Simulation summary

At the r²SCAN+D3(BJ) level, RbNaCdO2 in C2/m shows a theoretical band gap of 1.51 eV.